First-principles data

zincblende GaAs, vacancy on the gallium sublattice adjacent to the hydrogen interstitial, charge 0, spin 1, about Cs symmetry, nucleus: Ga with 4 As at 2.44 to 2.47 Å, 2.44 Å from the atom with the most spin, mean of 2 alike by DD-PBE0 on HSE06 geometries (remark: the ground state is unsure) → site spin magnetisation (Voronoi-cell integration) 0.011 electrons
clean Cu(111), inhibitor layer of diethyl sulfide (bound by Et2S → C4H9S* + ½ H2), in-plane cell area 1.48 nm² by optB88-vdW//r2SCAN+rVV10 (remark: r2SCAN+rVV10 missed its lab check on layers' densities and losses; the full layer is unfavourable at 200 °C and 100 Pa) → number of molecules per unit area at saturation (until sites run out or further molecules gain over 0.5 eV less than the first) 2.7 molecules per nm²
wurtzite GaN with Sc on 50% of the cation sites, (0001) film at -1% biaxial strain, one quasi-random Ga24Sc24N48 cell, lowest unconstrained path found for polarization reversal in 48 formula units by DFT-PBEsol (remark: not checked against measurements) → polarisation switching barrier 69.0 meV per formula unit
the reaction Ru(Me-amd)2(CO)* → Ru(Me-amd)2* + CO* on Ru(10-11), Me-amd: N,N'-dimethylacetamidinate by harmonic transition-state theory on RPBE//rev-vdW-DF2 → log10(k_f/s⁻¹) at 200 °C 10.9, log10(k_f/s⁻¹) at 300 °C 11.3, log10(k_f/s⁻¹) at 400 °C 11.6, log10(k_rev/s⁻¹) at 300 °C, per site at unit coverages 8.0
oxygen vacancy in amorphous indium–gallium–zinc oxide (In:Ga:Zn atomic ratio 1:3:6), 154-atom model no. 4 by DD-PBE0 (remark: a learned potential made the glass; not checked against measurements; corrected for the glass's own relaxation) → effective long-range hopping barrier with the deepest site as energy zero, charge +2 1.23 eV
a 3-atom Ti cluster on TiN(111), with a full layer of O in the places of the next N, lowest flat-lying form by r2SCAN+rVV10 (remark: its magnetic state differs between methods; an idealized termination) → shortest Ti-Ti internuclear distance in the cluster 2.79 Å, distance to the nearest surface O atom 2.01 Å, net Hirshfeld spin moment of the cluster 4.5 μB, binding energy of the cluster to the surface, relative to the free cluster in the same frozen geometry (positive if bound) 10.85 eV
clean Rh(111), C atom (bonded to 2 H and 2 C; C-C 1.51 to 1.52 Å) of intact adsorbed BuSH, at a coverage of 1.01/nm² by r2SCAN+rVV10 (remark: at best metastable, as a reacted form is lower) → length of the shortest carbon–hydrogen bond 1.10 Å, maximum bond distance r_max(C–H) 1.11 Å, height z (z = 0 at the top heavy atom of the adsorbate-free surface) 3.3 Å
monoclinic ZrO2 in #14, substitutional gallium impurity at the zirconium site, q = -1, defect density 1×10²⁰ cm⁻³, without phonon-carrier scattering by r2SCAN + T-matrix and Boltzmann transport (remark: this method missed its lab check on dopants that give free carriers; the host's anharmonic force constants fit less well than usual) → mean rate of pure mass-difference scattering of phonons by defects at 1.5 THz 0.028 ns⁻¹, mean rate of pure mass-difference scattering of phonons by defects at 2 THz 0.091 ns⁻¹, mean rate of pure mass-difference scattering of phonons by defects at 3 THz 0.63 ns⁻¹, mean rate of pure mass-difference scattering of phonons by defects at 4 THz 2.3 ns⁻¹, mean rate of pure mass-difference scattering of phonons by defects at 6 THz 7.7 ns⁻¹, mean rate of pure mass-difference scattering of phonons by defects at 8 THz 8.5 ns⁻¹
Ca-substituted perovskite SrTiO3 (4 Ca on Sr sites per 8 formula units), single SQS, (001) film under +2% biaxial strain, space group Pm, pseudocubic axes a ≤ b by PBEsol on r2SCAN+rVV10 geometries (remark: not checked against measurements; for one orientation of the dopants) → mean Ti Born charge Z* parallel to a 5.51 e, mean Ti BEC along b 6.04 e, average c-axis Born charge of titanium 6.72 e, mean O Born charge Z* parallel to a -2.70 e, mean O BEC along b -2.87 e, average c-axis Born charge of oxygen -3.07 e
α-GaN, substitutional manganese impurity at the gallium site, spin-polarized, total moment 2 μB at charge state +2 and 3 μB at charge state +1 by DFT-HSE06 (remark: such values missed their lab check) → spectral width of the emission at T = 0 K (e⁻ capture, initial q = +2) 0.52 eV
carbon-depositing step CC(O)O* → CO2* + C* on the (110) face of molybdenum by rev-vdW-DF2 (remark: this method missed its lab check) → intrinsic activation energy of the surface step, from the adsorbed reactant 1.01 eV
Cl adsorbed on clean Ge(100)-p(2×2) with tilted dimers, 12.5 atoms/nm², 1.28 nm² slab cell by r2SCAN+rVV10 (remark: a rebuilt layer, which a real surface needn't reach) → mean net atomic charge (Bader) of added Cl with 1 Ge neighbors -0.52 e, mean Cl-Ge bond length for added Cl bonded to 1 Ge 2.166 Å